r2SCAN meta-GGA predicts that C-for-O substitution with extra F near the interface of a-SiO2 capping a-InGaZnO4 (model 2) (z = 3.7 Å into amorphous InGaZnO4, with z = 0 at interface 1) (remark: one site in one model; one charge is only metastable; the glass itself may hold the carrier; includes a wider rearrangement of the stack; an unsure charge correction; the same calculation in HSE06 missed its lab check) has a transition level above valence band of amorphous InGaZnO4 (+5/+3) of 1.80 eV, a transition level above valence band of amorphous InGaZnO4 (+4/+3) of -0.01 eV and a transition level above valence band of amorphous InGaZnO4 (+3/+1) of 2.27 eV.